First-principles data

crystal; symmetry; theory; remark; undoped b-axis Seebeck coefficient at 300 K [μV K⁻¹]
SnScAgS4; No. 74; r2SCAN + SOC; The undoped crystal's own electrons and holes change the coefficient by 10 μV/K or more up to 10¹⁹ per cm³ at 600 K and up to 10²⁰ at 900 K, and the second set's often at heavier doping and lower temperature too. Those values, of which some even have their sign reversed, hang on the gap, and on giving electrons and holes the same relaxation time. r2SCAN usually makes a gap too narrow. HSE06 gives these bands a gap of 0.92 eV; 17